Calculated properties

Task: estimate the HSE06 result for Lu₃TaO₇ in C222₁.
Answer: volume per atom 13 Å³ per atom